Computed values

formula, space group, case, method, remark, result
the gas-phase dissociative electron attachment e⁻ + Mo(NtBu)Br2 → MoBr2⁻ + NtBu, -, -, ωB97M-V//ωB97X-D3(BJ), not checked against measurements, thermodynamic threshold energy at 0 K 2.20 eV
low-cristobalite SiO2(101) carrying 4.9 single silanol (≡Si–OH) sites per nm², -, "etch step (*O)3SiF + CHF3(g) → (*O)2SiF2 + *OCHF2 (CHF3 breaking the Si-O back bond), 1.63 nm² cell", r²SCAN+rVV10, -, Si-F distance at the transition state (a bond that the reaction forms) 1.68 Å; O-C distance at the transition state (a bond that the reaction forms) 2.43 Å; scissile F–C bond length in the transition structure 2.32 angstrom; scissile Si–O bond length in the transition structure 1.74 angstrom
Σ7 (321)[-111] symmetric tilt grain boundary in bcc W, -, "pulled along its normal at 0 K with the lateral lattice held, 60-site bicrystal 5.5 Å across at its narrowest with boundaries 13 Å apart, 450 eV cutoff, strain counted from the clean bicrystal's length", r2SCAN meta-GGA, not fully relaxed, maximum void radius (center to nearest nucleus) at 12% strain 2.7 angstrom; largest lateral slip between neighbouring atoms (at 12% strain) 1.4 Å
clean (0001) surface of ruthenium, -, "reaction RuCpEt(CO)2 → C9H9O2Ru* + H* (by C-H scission; RuCpEt(CO)2 = dicarbonyl(cyclopentadienyl)(ethyl)ruthenium) at a full inhibitor layer of aniline (bound by aniline → C6H6N* + ½ H2; 1.9 per nm²), 1.57 nm² cell", r²SCAN+rVV10, an unconfirmed saddle, reacting C–H bond distance at the saddle point 1.48 angstrom; reacting H–Ru bond distance at the saddle point 1.87 angstrom; reacting C–Ru bond distance at the saddle point 2.14 angstrom
unsupported 8-cation-layer (011) slab cleaved from ferroelectric o-HfO2 (Pca21), -, "polar axis c, with 3 H2O taken up on each face and 1 × (H⁺ taken off on the positive face and H⁺ added on the negative face) per 37 Å² cell", one-shot HSE06 on r²SCAN+rVV10 orbitals and geometries, not checked against measurements, "surface energy per unit area (mean of both faces, relative to the crystal and free H2O at 0 K) -0.1 J/m²; total energy referenced to the bulk monoclinic (P21/c) crystal and isolated H2O molecules at T = 0 K 50.2 meV per cation; bulk energy of the parent phase with respect to monoclinic P21/c bulk 71.9 meV per cation"
melt-quenched amorphous InGaZnO4 (quench rate 270 K/ps), -, "Zn atom (bonded to 5 O; 2.17 Å from the defect) at an O vacancy (charge +2; the missing O was bonded to 3 In and 1 Zn; nearest metals In at 1.8 Å, Zn at 2.2 Å, In at 2.4 Å, In at 2.6 Å and Zn at 3.3 Å)", r2SCAN meta-GGA, such values missed their lab check; a learned potential made the glass; includes a lasting rearrangement of the glass, ⁶⁷Zn quadrupole coupling constant (C_Q) 18.9 MHz; η (EFG) 0.51
NO on the Al/Rh-terminated (110) surface of RhAl, -, -, r²SCAN+rVV10//rev-vdW-DF2, the same calculation in rev-vdW-DF2 missed its lab check on binding energies, "ΔG_ads (harmonic approximation, 200 °C, 10 Pa) -0.45 eV; ΔG_ads (harmonic approximation, 300 °C, 10 Pa) -0.21 eV; ΔG_ads (harmonic approximation, 400 °C, 10 Pa) 0.02 eV"
"Si(100)-(2×1), with one H on each dimer atom", -, "etch step (*Si)2(*SiH)SiH + H2(g) → (*Si)(*SiH)SiH2 + *SiH (H2 breaking the Si-Si back bond), 1.18 nm² cell", r²SCAN+rVV10, -, "Si-H distance at the transition state (a bond that the reaction forms, shorter of two) 1.67 Å; Si-H distance at the transition state (a bond that the reaction forms, longer of two) 1.75 Å; H–H distance at the saddle point, bond broken by the reaction 1.26 angstrom; Si–Si distance at the saddle point, bond broken by the reaction 2.71 angstrom; minimum possible magnitude of the TS imaginary frequency 1142 cm^-1"
gaseous BF3(OH2), -, name: aquatrifluoroboron, ωB97X-D3(BJ), -, shortest B–F bond length (central atom to ligand) 1.342 angstrom; longest center-to-ligand B–F distance 1.356 angstrom; R_B–O 1.809 angstrom; minimum bond angle θ(F–B–F) 116 degrees; widest F–B–F angle 117 degrees; smallest F–B–O bond angle 100 degrees
clean (110) surface of molybdenum, -, "reaction [C8H17S]* + MoCl5 → Cl* + [C8H17S]MoCl4* at a full inhibitor layer of 1-octanethiol (bound by OctSH → C8H17S* + ½ H2; 5.9 per nm²), less one molecule per cell,, 1.54 nm² cell", r²SCAN+rVV10, the reference layer relaxed to a lower form, Bader charge of the reacting S atom at the transition state -0.62 e; Bader charge of the reacting Cl atom at the transition state -0.62 e
HfSiO4, I41/amd, "interstitial Ga, in the lowest form on its migration path", HSE06 hybrid DFT, not checked against measurements, "lowest principal elastic dipole moment at charge +1 and E_F = E_v (positive sign: defect expands the lattice) 7.3 eV; middle eigenvalue of the elastic dipole tensor, charge state +1, E_F at the valence band maximum (positive for lattice expansion) 17.9 eV; P_1 in the +1 charge state for E_F = E_v (elastic dipole principal values ordered P_1 ≥ P_2 ≥ P_3, positive for dilatation of the crystal) 24.7 eV"
"HfO2:(Lu,Ta) in the polar Pca2₁ phase, on 3.12% and 3.12% of cation sites respectively", -, "stress-free, one quasi-random Hf30LuTaO64 cell, uniform polarization reversal with oxygen crossing the cation planes, through Pbcm", HSE06 on r²SCAN+rVV10 geometries, -, calculated band gap E_g (at the transition state) 5.4 eV
m-phase Hf0.5Zr0.5O2 (P21/c) containing aluminum at 12.5% and tungsten at 6.25% of all cations, -, "stress-free, one quasi-random Hf13Zr13Al4W2O64 cell", HSE06 hybrid DFT, not checked against measurements, calculated band gap E_g (counting any defect levels) 4.2 eV
"hydroxylated rutile SnO2(110), with 4.7 terminal OH and 4.7 bridging OH per nm², after adsorbing 6.2 HF per nm²", -, "reaction HF(g) → HF(surface, split or whole), 1.29 nm² cell", rev-vdW-DF2//r²SCAN+rVV10, not checked against measurements; sensitive to the slab's thickness, ΔE_r averaged over coverage from 0 to this value -0.90 eV; average ΔE of reaction over the coverage range from 4.7 per nm² to the present coverage -0.69 eV
dangling bond of Si3≡Si• type near the Si(001)/HfO2 interface, -, "0.6 Å into the Si from interface 1, the upper (001) face of Si against HfO2", r2SCAN meta-GGA, one site in one model; the same calculation in HSE06 failed its lab check, 0/-1 trap level above the silicon valence band edge 0.62 eV
"ZnO(0001) (wurtzite, hydroxylated, 5.6 bridging OH/nm²)", -, "Cl atom (bonded to Zn of the surface; accepting an H bond from O) of reacted SiCl4 (split into Cl3Si (on O) and Cl (on Zn)), coverage 0.92 per nm²", PBEsol ΔSCF on r²SCAN+rVV10 geometries, not checked against measurements; the slab has an unscreened polarization field; other products may be lower, Cl 2p3/2 binding energy minus that of Cl bonded to Si in gaseous SiCl4 -5.38 eV